Calculated properties

Within r2SCAN+rVV10, Ti adatom on free-standing 1L 1H-WSe2 with a WSe6 nanopore (one W and all six Se bonded to it absent) (adsorption site, 74-atom periodic sheet) is found to have a HOMO energy relative to the vacuum level on the atom's side of -5.34 eV and a lowest unoccupied level relative to vacuum on the atom side of -5.13 eV. adsorbed SiH3(NiPr2) on the Si0.5Ge0.5(100)-2×1 surface with singly H-terminated dimers (one H per dimer atom) (intact molecule, surface coverage 0.82 nm^-2) was studied in ωB97M-V//r2SCAN+rVV10 (remark: not checked against measurements; one random arrangement of the alloy), where its ΔE_ads (negative means binding) equals -0.58 eV. GeH4 on the 0.25 ML hcp-O (2×2) precovered Ru(0001) surface (coverage 0.99 per nm², reacted: split into GeH3 (on Ru) and H (on Ru), 1 Ge-H bond opened) was studied in r2SCAN+rVV10, where its nonlocal vdW term of the adsorption energy equals -0.37 eV. Within PBE0-D3(BJ)//ωB97X-D3(BJ), the reactant complex of the gas-phase oxidative addition RhCp + CH4 → RhH(CH3)Cp (in the S = 1 spin state) (remark: not checked against measurements) is found to have a ΔH_298 with respect to the isolated reactants of -43.5 kJ/mol. an isolated pair of neutral K and Au atoms (lowest electronic state found, classical scattering by the repulsive part of the potential, Au striking K at rest, by laboratory energy) was studied in scalar-relativistic r2SCAN (remark: not checked against measurements), where its nuclear stopping cross-section S_n(E) at E = 604 eV equals 735 eV Å², its nuclear stopping cross-section S_n(E) at E = 1811 eV equals 1380 eV Å², its nuclear stopping cross-section S_n(E) at E = 6038 eV equals 2540 eV Å² and its nuclear stopping cross-section S_n(E) at E = 18113 eV equals 3970 eV Å². Within HSE06 on r2SCAN+rVV10 geometries, layered hexagonal (held flat) GaN with Lu on 16.7% of the cation sites (clamped to the wurtzite phase's (0001) plane at -3% biaxial strain, one quasi-random Ga40Lu8N48 cell) (remark: this method missed its lab check) is found to have a theoretical VBM–CBM gap (counting any defect levels) of 2.44 eV. Within scalar-relativistic r2SCAN, a pair of neutral Mg and In atoms in vacuum (lowest-energy state found, classical scattering from the repulsive branch, In incident on Mg at rest, as a function of laboratory energy) (remark: not checked against measurements) is found to have a nuclear stopping cross-section S_n(E) at E = 572 eV of 612 eV Å², a nuclear stopping cross-section S_n(E) at E = 1717 eV of 1110 eV Å², a nuclear stopping cross-section S_n(E) at E = 5724 eV of 1820 eV Å² and a nuclear stopping cross-section S_n(E) at E = 17172 eV of 2590 eV Å². Within PBEsol on r2SCAN geometries, an interstitial La in OSG (SiCOH) (a quarter of bridging linkages CH2) (mean of per-cell minimum-energy sites) (remark: not checked against measurements; the glass is a bond-switching model) is found to have a (2+/3+) CTL above the VBM of 1.45 eV, a (+/2+) CTL above the VBM of 1.49 eV and a (0/+) CTL above the VBM of 4.02 eV. Within rev-vdW-DF2, diffusion of subsurface O toward the Al-terminated θ-CuAl2(001) surface (1.4 O atoms/nm², from the most stable subsurface site within 2.15 Å of the surface to the most stable surface site) (remark: not checked against measurements) is found to have an E_a (overall, without ZPE) of 1.01 eV, a ΔE_ZPE (transition state minus initial state) of -0.03 eV and a preexponential factor A at 300 °C of 7.3e+12 s⁻¹. WCl5 on amorphous InGaZnO4 with 6.9 OH/nm² (intact molecule, surface coverage 0.86 nm^-2) was studied in RPBE-D3//r2SCAN+rVV10 (remark: not checked against measurements; one small patch, and a learned potential made the glass; the surface is metastable, as it has a lower form; a bond of the surface opens), where its ΔE_ads (negative means binding) equals -2.90 eV. polar o-Hf0.5Zr0.5O2 co-doped with cation-site Ta (6.25%) and anion-site N (3.12%) (σ = 0, Hf15Zr15Ta2O62N2 SQS (one configuration), monodomain, direction 1 = longest axis, direction 3 = +P defined from the fluorite structure) was studied in PBEsol (remark: not checked against measurements), where its piezoelectric constant e33 equals -1.33 C/m2, its piezoelectric constant e31 equals -1.67 C/m2, its piezoelectric constant e32 equals -1.59 C/m2, its piezoelectric constant e15 equals -0.31 C/m2 and its piezoelectric constant e24 equals 0.75 C/m2. Within LAK + Landauer transport, the fcc Cu(001) / Al-terminated CsCl-type NiAl(001) junction (stacking from bottom to top, 5:4 coincidence cell, strain ≤ 0.7%, close-packed rows rotated by 27° from one crystal to the next) (remark: the same calculation in r2SCAN missed its lab check on sharp joins of pure metals; an idealized interface) is found to have a Sharvin-corrected specific resistance of 0.640 fΩ m², an average reflection probability R for electrons incident from the lower Cu side of 43.1 %, a mean electron reflection probability for incidence from the upper NiAl of 36.8 % and a Landauer G/A of 0.6240 ×10¹⁵ S/m². Within B2GP-PLYP-D3(BJ)//ωB97X-D3(BJ), the breakup of a free Ge(SH) molecule into atomic germanium and SH⁻ on electron capture (remark: not checked against measurements; an atom's spin-orbit lowering may be too small) is found to have a thermochemical onset at 0 K of 1.14 eV. The Mg-N pair (Mg(Hf)–N(O)) in baddeleyite-type HfO2 (charge +2, at a 3-fold site of O, C1 symmetry, local vibrational mode: the 2nd highest of 2, an asymmetric O-N-O stretch) was studied in PBEsol at r2SCAN's lattice (remark: its lab check passed, but had no case like this), where its harmonic frequency ω equals 923 cm⁻¹. Within transition-state theory on r2SCAN+rVV10, the reaction Ru(tmm)(CO)3 → Ru(tmm)(CO)2* + CO (Ru(tmm)(CO)3 = tricarbonyl(trimethylenemethane)ruthenium) at a full inhibitor layer of pyridine (bound by pyridine + H* → C5H6N*; 1.4 per nm²) on amorphous TiO2 with 4.1×10¹⁴ OH/cm² (at a gas pressure of 10 Pa, in a 1.46 nm² simulation cell) (remark: not checked against measurements; an unconfirmed saddle; one patch of a glass that a learned potential made; the reference layer relaxed to a lower form; with estimated vibrations) is found to have an activation energy for reaction out of the adsorbed state from the Arrhenius equation at 250 °C of 1.71 eV, a log10 of the first-order pre-exponential factor for reaction of the adsorbed species in s⁻¹ at 250 °C of 12.7, a log10 of the first-order rate constant for reaction of the adsorbed species, in s⁻¹, at 250 °C of -3.8, a lg(k_rev/s⁻¹), T = 250 °C of 6.9 and a log10 of the reaction probability per impingement at T = 250 °C of -15.2. Within r2SCAN+rVV10, the reaction Al-O + NH3 → Al-NH2 + H-O of one molecule with one Al-O bond in amorphous Zr2Al2O7 (at one 1.85 Å bond picked for a low transition state, with the attacked Al bonded to 5 O, and the leaving O to 1 Al and 3 Zr at angles of 91°, 101° and 110° to the bond) (remark: this method missed its lab check on reaction energies; a learned potential made the glass; other bonds change too; the search is unsure in glasses with a metal; the attacked bond doesn't fully break) is found to have a Gibbs energy of reaction Δ_rG (25 °C, all partial pressures 1 bar) of 1.31 eV, a Gibbs energy of reaction Δ_rG (400 °C, all partial pressures 1 bar) of 1.96 eV and a Gibbs energy of reaction Δ_rG (900 °C, all partial pressures 1 bar) of 2.78 eV.